r2SCAN+U+rVV10 shifted to the HSE06 gap gives monoclinic Cl6CsFe2 [C2] a refractive index at 589 nm (at 12° from a) of 1.77, a refractive index at 589 nm (at 21° from c) of 1.80 and a refractive index at 589 nm (along b) of 1.84.
r2SCAN+rVV10 shifted to the HSE06 gap predicts that monoclinic Cl8NaPu2Tl [P2/m] has a refractive index at 589 nm (at 40° from a) of 1.71, a refractive index at 589 nm (along b) of 1.78 and a refractive index at 589 nm (at 44° from c) of 1.78.
r2SCAN+rVV10 shifted to the HSE06 gap gives tetragonal CsF4KSn [I4mm] a refractive index at 589 nm (across c) of 1.66 and a refractive index at 589 nm (along c) of 1.59.
r2SCAN+rVV10 shifted to the HSE06 gap gives monoclinic C11H13Cl2N3O8 [P21] a refractive index at 589 nm (along b) of 1.66, a refractive index at 589 nm (at 38° from a) of 1.73 and a refractive index at 589 nm (at 22° from c) of 1.82.